When the Na-Mn-Bi compound NaMnBi (space group P4/nmm) is calculated with r²SCAN+rVV10, the distance to the convex hull is 0.0 meV atom⁻¹, the cohesive energy is 2.72 eV atom⁻¹, the theoretical density is 6.18 g/cm^3 and the formation energy with SOC is -0.314 eV atom⁻¹.